Computed values

compound, space group, system, functional, remark, result
Cd4HgS3Te2, R3m, +2.25% shear strain between [11-20] and [1-100], Stillinger-Weber (force field), without LO-TO splitting, maximum zone-center phonon frequency (no LO-TO splitting) 354 1/cm
orthorhombic VTaHf2C4, Cmmm, -, DFT (r2SCAN), -, ΔEf -0.82 eV per atom